At the PBE level, In2GaAlN4 in Cm shows a lattice constant a of 12.36 Å, a lattice constant b of 3.361 Å, a lattice constant c of 5.865 Å, a density of 5.886 g/cm³, a mean distance to the nearest neighbour of 1.989 Å and a β of the conventional cell of 117.7 °.

At the LDA level, ordered PbZr₀.₅Ti₀.₅O₃ in P4mm, No. 99 (+1% biaxial strain in the (001) plane) shows a volume of 13.1 Å³/atom.